formula  symmetry  functional  remark  formation energy [eV/atom]  lab value
BaPbSn2O6  P4/mmm  DFT-PBE  -  -1.76  -
Na2CaNI  P4/mmm  PET-OMat-S (machine-learned potential)  -  -0.65  -
PdRu3Si4  Amm2  DFT (LDA)  doubtful: it includes the strain energy of another functional's geometry  -0.50  -
NbMoS2Se2  P3m1  r2SCAN+rVV10  doubtful: it includes the strain energy of another functional's geometry  -0.99  -
NaLaRu2O6  I-42m  DFT-PBE  -  -1.67  -
alpha-TiO  C2/m  SCAN  doubtful: it includes the strain energy of another functional's geometry  -2.80  formation enthalpy = -542.66 kJ/mol, or -2.8121 eV/atom (alpha)
PbPdS2  Imma  DFT-PBEsol  -  -0.43  -
In2PSb  C222  DFT-PBEsol  -  0.07  -